First-principles data

polar Pca2₁ phase of ZrO2 with 6.25 cat.% Y and 3.12 cat.% W, stress-free, one quasi-random Zr29Y2WO64 cell; r2SCAN+rVV10 (remark: not checked against measurements); VRH bulk modulus: 201 GPa; VRH shear modulus: 105 GPa
polar orthorhombic (Pca21) HfO2 with Ca on 6.25% of the cation sites and W on 6.25% of the cation sites, stress-free, one quasi-random Hf28Ca2W2O64 cell; DFT-LDA (remark: not checked against measurements); VRH bulk modulus: 223 GPa; VRH shear modulus: 111 GPa
polar Pca2₁ phase of Hf0.5Zr0.5O2 with 6.25 cat.% Mg and 12.5 cat.% Ta, stress-free, one quasi-random Hf13Zr13Ta4Mg2O64 cell; r2SCAN meta-GGA (remark: not checked against measurements); VRH bulk modulus: 192 GPa; VRH shear modulus: 104 GPa
o-HfO2 (Pca2_1) anion-codoped with N (3.12% of the anion sites) and H (3.12% of the anion sites), stress-free, Hf32O60N2H2 cell; r2SCAN meta-GGA (remark: not checked against measurements); VRH bulk modulus: 223 GPa; VRH shear modulus: 115 GPa
polar orthorhombic (Pca21) Hf0.5Zr0.5O2 with Sr on 6.25% of the cation sites and Nb on 12.5% of the cation sites, stress-free, one quasi-random Hf13Zr13Nb4Sr2O64 cell; DFT (PBEsol) (remark: not checked against measurements); VRH bulk modulus: 193 GPa; VRH shear modulus: 91 GPa
Pca2_1 HfO2 with 12.5 cat.% La filling consecutive cation layers one by one along the a axis and compensating V_O on 3.12% of O sites, stress-free, Hf28La4O62 cell; r2SCAN+rVV10 (remark: not checked against measurements); VRH bulk modulus: 210 GPa; VRH shear modulus: 95 GPa
polar Pca2₁ phase of HfO2 with 6.25 cat.% Y and 6.25 cat.% V, stress-free, one quasi-random Hf28Y2V2O64 cell; r2SCAN+rVV10 (remark: not checked against measurements); VRH bulk modulus: 188 GPa; VRH shear modulus: 94 GPa
polar orthorhombic (space group No. 29) Hf0.5Zr0.5O2 co-substituted with Gd (12.5% of cation sites) and Si (6.25% of cation sites) plus compensating O-site vacancies (3.12% of O sites), stress-free, one quasi-random Hf13Zr13Gd4Si2O62 cell; r2SCAN+rVV10 (remark: not checked against measurements; a more distorted form of the stress-free polar phase is lower); VRH bulk modulus: 190 GPa; VRH shear modulus: 86 GPa
polar orthorhombic (Pca21) ZrO2 with Ho on 18.8% of the cation sites and compensating vacancies on 4.69% of the O sites, stress-free, one quasi-random Zr26Ho6O61 cell; DFT (PBEsol) (remark: not checked against measurements; the polar phase is strongly distorted; a more distorted form of the stress-free polar phase is lower); VRH bulk modulus: 191 GPa; VRH shear modulus: 77 GPa
polar orthorhombic (Pca21) ZrO2 with Na on 6.25% of the cation sites and compensating vacancies on 4.69% of the O sites, stress-free, one quasi-random Zr30Na2O61 cell; r2SCAN meta-GGA (remark: not checked against measurements); VRH bulk modulus: 186 GPa; VRH shear modulus: 86 GPa
La-doped polar orthorhombic HfO2 (Pca2₁) with La on 6.25% of cation sites, compensating vacancies on 1.56% of O sites, and the dopants filling adjacent cation planes normal to b in turn, stress-free, Hf30La2O63 cell; r2SCAN+rVV10 (remark: not checked against measurements); VRH bulk modulus: 207 GPa; VRH shear modulus: 108 GPa